Computed values

first intermediate in the aqueous cleavage of the Sc-N bond of ScCl2(H2O)-NHSc(OH)2(H2O) (a cluster model of ScN) by H2O2 (keeping its O-O bond), 3 further explicit waters, etchant at 1 mol/L, a path on which the metal first binds the new group; at this point: with the bond whole and a new group other than water on the metal | ωB97M-V/SMD//B3LYP-D4 | WBI of the Sc–N bond to the leaving group 0.51 | IAO charge on the central Sc atom 1.14 e | partial charge on the leaving nitrogen from intrinsic atomic orbital analysis -0.98 e